Calculated properties

compound; case; functional; remark; result
(0001)-oriented wurtzite Al0.67Sc0.33N between shorted (111)-oriented platinum electrodes; 8 cation planes thick, ordered alloy with zigzag chains of the rarer cation, at -1% biaxial strain, fcc Pt strained to fit the film, abrupt single-domain model, at the interface that the polarization points toward; r2SCAN+rVV10; not checked against measurements; "height of the first electrode layer above the film's outermost cations 2.43 Å; out-of-plane buckling of the electrode's atomic layer adjacent to the film 0.11 Å; σ_Bader (electrode half next to the interface) -5.51 e/nm²; mean Bader charge on the outermost nitrogen atoms of the film -2.18 e; furthest extent of the film's nitrogen beyond its last cation layer towards the electrode -0.50 Å"
(001)-oriented polar orthorhombic Hf0.5Zr0.5O2 (space group Pca2_1) between short-circuited (110)-oriented tungsten electrodes; 8 cation planes thick, ordered alloy, bcc W strained to fit the film, abrupt single-domain model, polarization counted from cubic fluorite, with Ta in place of all the outermost cations and 1/2 O added for each outermost cation at its top interface, polarized toward the top interface, at the interface that the polarization points toward; r2SCAN+rVV10; not checked against measurements; "height of the first electrode layer above the film's outermost cations 2.56 Å; out-of-plane buckling of the electrode's atomic layer adjacent to the film 0.38 Å; σ_Bader (electrode half next to the interface) 2.88 e/nm²; mean Bader charge on the outermost oxygen atoms of the film -1.21 e; furthest extent of the film's oxygen beyond its last cation layer towards the electrode 1.00 Å"
short-circuited metal-ferroelectric-metal capacitor of P4mm PbTiO3(001) with RuO2-terminated SrRuO3(001) as the metal; 17 cation planes thick, ending in PbO, cubic perovskite SrRuO3 strained to fit the film, abrupt single-domain model, with Ba in place of all the outermost cations at its top interface, polarized away from the top interface, at the interface that the polarization points away from; r2SCAN+rVV10; not checked against measurements; "height of the first electrode layer above the film's outermost cations 2.26 Å; out-of-plane buckling of the electrode's atomic layer adjacent to the film 0.11 Å; σ_Bader (electrode half next to the interface) -0.47 e/nm²; mean Bader charge on the outermost oxygen atoms of the film -1.12 e; furthest extent of the film's oxygen beyond its last cation layer towards the electrode 0.24 Å"
short-circuited metal-ferroelectric-metal capacitor of P4mm BaTiO3(001) with SrO-terminated SrRuO3(001) as the metal; 17 cation planes thick, ending in TiO2, at -2.2% biaxial strain, cubic perovskite SrRuO3 strained to fit the film, abrupt single-domain model, at the interface that the polarization points away from; r2SCAN+rVV10; not checked against measurements; "height of the first electrode layer above the film's outermost cations 2.02 Å; out-of-plane buckling of the electrode's atomic layer adjacent to the film 0.13 Å; σ_Bader (electrode half next to the interface) 1.85 e/nm²; mean Bader charge on the outermost oxygen atoms of the film -1.30 e; furthest extent of the film's oxygen beyond its last cation layer towards the electrode 0.15 Å"
a shorted capacitor of tetragonal (P4mm) BaTiO3 (001) between Rh(001) electrodes; 17 cation planes thick, ending in BaO, fcc Rh strained to fit the film, abrupt single-domain model, at the interface that the polarization points away from; r2SCAN+rVV10; not checked against measurements; "height of the first electrode layer above the film's outermost cations 2.62 Å; out-of-plane buckling of the electrode's atomic layer adjacent to the film 0.32 Å; σ_Bader (electrode half next to the interface) 0.37 e/nm²; mean Bader charge on the outermost oxygen atoms of the film -1.21 e; furthest extent of the film's oxygen beyond its last cation layer towards the electrode 0.38 Å"
(111)-oriented polar orthorhombic Hf0.5Zr0.5O2 (space group Pca2_1) between short-circuited (0001)-oriented ruthenium electrodes; 6 cation planes thick, ordered alloy, hcp Ru strained to fit the film, abrupt single-domain model, polarization counted from cubic fluorite, with 1/2 O added and 1/2 H added for each outermost cation at its top interface, polarized toward the top interface, at the interface that the polarization points toward; r2SCAN+rVV10; "not checked against measurements; the film became distorted at an interface; the film reconstructed here"; "height of the first electrode layer above the film's outermost cations 3.16 Å; out-of-plane buckling of the electrode's atomic layer adjacent to the film 0.17 Å; σ_Bader (electrode half next to the interface) 2.61 e/nm²; mean Bader charge on the outermost hydrogen atoms of the film 0.12 e; mean Bader charge on the outermost oxygen atoms of the film -1.25 e; furthest extent of the film's hydrogen beyond its last cation layer towards the electrode 1.64 Å"
TaC/GaN/TaC stack in short circuit ((0001)-oriented wurtzite film, C-terminated (111) electrodes); 8 cation planes thick, rock-salt TaC strained to fit the film, single domain, at the interface that the polarization points toward; r2SCAN+rVV10; "not checked against measurements; an interface reacted"; "height of the first electrode layer above the film's outermost cations 2.01 Å; out-of-plane buckling of the electrode's atomic layer adjacent to the film 0.00 Å; σ_Bader (electrode half next to the interface) -4.46 e/nm²; mean Bader charge on the outermost nitrogen atoms of the film -1.59 e; furthest extent of the film's nitrogen beyond its last cation layer towards the electrode -0.66 Å"
(001)-oriented polar orthorhombic HfO2 (space group Pca2_1) between short-circuited (111)-oriented copper electrodes; 8 cation planes thick, fcc Cu strained to fit the film, abrupt single-domain model, polarization counted from cubic fluorite, at the interface that the polarization points away from; r2SCAN+rVV10; "not checked against measurements; the electrode is strained by up to 5.3%"; "height of the first electrode layer above the film's outermost cations 2.83 Å; out-of-plane buckling of the electrode's atomic layer adjacent to the film 0.40 Å; σ_Bader (electrode half next to the interface) 2.36 e/nm²; mean Bader charge on the outermost oxygen atoms of the film -1.26 e; furthest extent of the film's oxygen beyond its last cation layer towards the electrode 1.35 Å"
shorted PbTiO3-based FeCAP (P4mm phase, (001) orientation) with Pt(001) electrodes; 17 cation planes thick, ending in TiO2, fcc Pt strained to fit the film, abrupt single-domain model, with Nb in place of all the outermost cations at its top interface, polarized away from the top interface, at the interface that the polarization points away from; r2SCAN+rVV10; not checked against measurements; "height of the first electrode layer above the film's outermost cations 2.34 Å; out-of-plane buckling of the electrode's atomic layer adjacent to the film 0.00 Å; σ_Bader (electrode half next to the interface) -0.31 e/nm²; mean Bader charge on the outermost oxygen atoms of the film -1.16 e; furthest extent of the film's oxygen beyond its last cation layer towards the electrode 0.08 Å"
t-BaTiO3(001) (space group P4mm) between Co-terminated CoAl(001) electrodes in short circuit; 17 cation planes thick, ending in BaO, CsCl-type CoAl strained to fit the film, abrupt single-domain model, at the interface that the polarization points away from; r2SCAN+rVV10; not checked against measurements; "height of the first electrode layer above the film's outermost cations 2.31 Å; out-of-plane buckling of the electrode's atomic layer adjacent to the film 0.27 Å; σ_Bader (electrode half next to the interface) 0.75 e/nm²; mean Bader charge on the outermost oxygen atoms of the film -1.28 e; furthest extent of the film's oxygen beyond its last cation layer towards the electrode 0.24 Å"
(001)-oriented polar orthorhombic Hf0.5Zr0.5O2 (space group Pca2_1) between short-circuited (110)-oriented molybdenum electrodes; 4 cation planes thick, ordered alloy, bcc Mo strained to fit the film, abrupt single-domain model, polarization counted from cubic fluorite, at the interface that the polarization points away from; r2SCAN+rVV10; not checked against measurements; "height of the first electrode layer above the film's outermost cations 2.78 Å; out-of-plane buckling of the electrode's atomic layer adjacent to the film 0.27 Å; σ_Bader (electrode half next to the interface) 3.04 e/nm²; mean Bader charge on the outermost oxygen atoms of the film -1.24 e; furthest extent of the film's oxygen beyond its last cation layer towards the electrode 1.46 Å"
NiSi2/AlN/NiSi2 stack in short circuit ((0001)-oriented wurtzite film, Si-terminated (001) electrodes); 8 cation planes thick, fluorite-type NiSi2 strained to fit the film, abrupt single-domain model, at the interface that the polarization points toward; r2SCAN+rVV10; "not checked against measurements; an electrode reconstructed"; "height of the first electrode layer above the film's outermost cations 2.45 Å; out-of-plane buckling of the electrode's atomic layer adjacent to the film 0.07 Å; σ_Bader (electrode half next to the interface) -5.58 e/nm²; mean Bader charge on the outermost nitrogen atoms of the film -2.39 e; furthest extent of the film's nitrogen beyond its last cation layer towards the electrode -0.60 Å"
shorted MFM capacitor with a Pca21 ZrO2(001) ferroelectric layer and SrVO3(001) electrodes (VO2 termination); 8 cation planes thick, cubic perovskite SrVO3 strained to fit the film, abrupt single-domain model, polarization counted from cubic fluorite, at the interface that the polarization points toward; r2SCAN+rVV10; "not checked against measurements; the electrode is strained by up to 6.3%; an electrode reconstructed"; "height of the first electrode layer above the film's outermost cations 1.87 Å; out-of-plane buckling of the electrode's atomic layer adjacent to the film 0.57 Å; σ_Bader (electrode half next to the interface) -3.14 e/nm²; mean Bader charge on the outermost oxygen atoms of the film -1.29 e; furthest extent of the film's oxygen beyond its last cation layer towards the electrode 0.06 Å"
shorted PbTiO3-based FeCAP (P4mm phase, (001) orientation) with V(001) electrodes; 16 cation planes thick, ending in TiO2 below and PbO above, bcc V strained to fit the film, abrupt single-domain model, polarized toward the top interface, at the interface that the polarization points away from; r2SCAN+rVV10; "not checked against measurements; the electrode is strained by up to 7.9%"; "height of the first electrode layer above the film's outermost cations 2.33 Å; out-of-plane buckling of the electrode's atomic layer adjacent to the film 0.00 Å; σ_Bader (electrode half next to the interface) 4.99 e/nm²; mean Bader charge on the outermost oxygen atoms of the film -1.25 e; furthest extent of the film's oxygen beyond its last cation layer towards the electrode 0.44 Å"
shorted KNbO3-based FeCAP (P4mm phase, (001) orientation) with Ag(001) electrodes; 17 cation planes thick, ending in KO, fcc Ag strained to fit the film, abrupt single-domain model, at the interface that the polarization points toward; r2SCAN+rVV10; not checked against measurements; "height of the first electrode layer above the film's outermost cations 2.69 Å; out-of-plane buckling of the electrode's atomic layer adjacent to the film 0.51 Å; σ_Bader (electrode half next to the interface) 1.02 e/nm²; mean Bader charge on the outermost oxygen atoms of the film -1.18 e; furthest extent of the film's oxygen beyond its last cation layer towards the electrode 0.12 Å"
a shorted capacitor of polar (Pca21) HfO2 (001) between W(110) electrodes; 6 cation planes thick, bcc W strained to fit the film, abrupt single-domain model, polarization counted from cubic fluorite, at the interface that the polarization points toward; r2SCAN+rVV10; not checked against measurements; "height of the first electrode layer above the film's outermost cations 2.55 Å; out-of-plane buckling of the electrode's atomic layer adjacent to the film 0.37 Å; σ_Bader (electrode half next to the interface) -0.15 e/nm²; mean Bader charge on the outermost oxygen atoms of the film -1.26 e; furthest extent of the film's oxygen beyond its last cation layer towards the electrode 0.86 Å"